Simulation summary

Q: What does DFT (r2SCAN) give for AlN:P (P63mc, [P] = 1.3×10²¹ cm⁻³, 2.78% of N sites) (neutral dopants on a regular lattice, r2SCAN cell of the dopant-free crystal, SOC off) (remark: not checked against measurements)?
A: The dopant scattering potential for electrons (rms matrix element times cell volume, between states 0.63 Å⁻¹ apart and 0.80 eV from the band edge) is 61 eV Å³.